Task: estimate the rev-vdW-DF2 result for adsorbed CHCHCHCHCH on Ni(111).
Answer: shortest bond from adsorbate C to surface Ni 1.90 Å and longest C-C bond length within the adsorbate 1.46 Å

Task: estimate the rev-vdW-DF2 result for HCHO adsorbed on the Al/Ni termination of NiAl(110).
Answer: shortest bond from adsorbate C to surface Ni 1.95 Å, shortest bond from adsorbate O to surface Al 1.93 Å, C-H bond length within the adsorbate 1.10 Å and C-O bond length within the adsorbate 1.46 Å

Task: estimate the rev-vdW-DF2 result for cyclo[C(CCH2)CHCHCHCH] adsorbed on Ni-terminated δ-Ni2Si(100) (axes b < a < c).
Answer: shortest bond from adsorbate C to surface Ni 1.98 Å and longest C-C bond length within the adsorbate 1.46 Å